DFT results

We ran PET-OMat-S (machine-learned potential) on the Hf-Mn-Ir-Rh compound HfMnIrRh (space group F4̄3m, cubic) and found that its lowest zone-centre optic mode frequency (negative when imaginary) is 138.9 cm-1.

We ran CHGNet 0.3.0 (machine-learned potential) on the manganese cobalt fluoride MnCoF₆ (space group R3̄, rhombohedral) and found that its lowest zone-centre optic mode frequency (negative when imaginary) is 104.4 cm-1.

When the calcium hafnium sulfide Ca₆HfS₈ (space group Fm3̄m, cubic) is calculated with PBEsol, the lowest zone-centre optic mode frequency (negative when imaginary) is 92.19 cm-1.

We ran MACE-MPA-0 (machine-learned potential) on the tantalum titanium tungsten carbide Ta₃TiW₂C₃ (space group P3m1, trigonal) and found that its lowest zone-centre optic mode frequency (negative when imaginary) is 41.86 cm-1.